Formula	Space group	Case	Functional	Result
hexagonal titanium diboride	-	spin-orbit: if heavy	phonons alone in r2SCAN, at 300 K	phonon contribution to the electrical resistivity at 300 K at the r2SCAN level, with any spin-orbit coupling (SOC) correction included 6.69 μΩ-cm; electron λ_mfp (300 K, r2SCAN, any SOC correction applied) 37.8 nm
CrB3	R-3m, No. 166	spin-orbit: if heavy	phonons alone in r2SCAN, at 300 K	phonon contribution to the electrical resistivity at 300 K at the r2SCAN level, with any spin-orbit coupling (SOC) correction included 11.33 μΩ-cm; electron λ_mfp (300 K, r2SCAN, any SOC correction applied) 10.7 nm
PtPd4Li5	R-3m, No. 166	spin-orbit: if heavy	the Boltzmann equation for a metal (on r2SCAN's electron-phonon coupling, with PBEsol's spin-orbit correction)	phonon contribution to the electrical resistivity at 300 K at the r2SCAN level, with any spin-orbit coupling (SOC) correction included 3.83 μΩ-cm; r2SCAN electron-phonon resistivity at 300 K in the lowest-resistivity direction, including any SOC correction 2.82 μΩ-cm; ρ_max/ρ_min over directions (r2SCAN, SOC-corrected where applicable) 4.83; electron λ_mfp (300 K, r2SCAN, any SOC correction applied) 33.8 nm; electron transport relaxation time τtr at 300 K (Drude model, r2SCAN, incl. any SOC correction) 34.6 fs; electrical resistivity of a square nanowire 8 nm wide at 300 K (r2SCAN, with any SOC correction) 7.5 μΩ-cm
Ni5CuS4	C2, No. 5	spin-orbit: if heavy	phonons alone in r2SCAN, at 300 K	phonon contribution to the electrical resistivity at 300 K at the r2SCAN level, with any spin-orbit coupling (SOC) correction included 30.18 μΩ-cm; electron λ_mfp (300 K, r2SCAN, any SOC correction applied) 6.6 nm
Ba2N	R-3m	spin-orbit: if heavy	phonons alone in r2SCAN, at 300 K	phonon contribution to the electrical resistivity at 300 K at the r2SCAN level, with any spin-orbit coupling (SOC) correction included 65.21 μΩ-cm; electron λ_mfp (300 K, r2SCAN, any SOC correction applied) 7.9 nm
Ag9Ti4C3	R-3m, No. 166	spin-orbit: if heavy	phonons alone in r2SCAN, at 300 K	phonon contribution to the electrical resistivity at 300 K at the r2SCAN level, with any spin-orbit coupling (SOC) correction included 9.21 μΩ-cm; electron λ_mfp (300 K, r2SCAN, any SOC correction applied) 19.0 nm
Ti2GeN	P6_3/mmc, No. 194	spin-orbit: if heavy	phonons alone in r2SCAN, at 300 K	phonon contribution to the electrical resistivity at 300 K at the r2SCAN level, with any spin-orbit coupling (SOC) correction included 19.37 μΩ-cm; electron λ_mfp (300 K, r2SCAN, any SOC correction applied) 5.7 nm
TcMo9Ti2	P-3m1, No. 164	spin-orbit: if heavy	phonons alone in r2SCAN, at 300 K	phonon contribution to the electrical resistivity at 300 K at the r2SCAN level, with any spin-orbit coupling (SOC) correction included 7.26 μΩ-cm; electron λ_mfp (300 K, r2SCAN, any SOC correction applied) 13.8 nm